Simulation summary

double perovskite NbLa<sub>2</sub>LiO<sub>6</sub> (+2.4% biaxial strain in (001), no Poisson relaxation) was studied in DFT-HSE06, where its calculated bandgap energy equals 5.11 eV.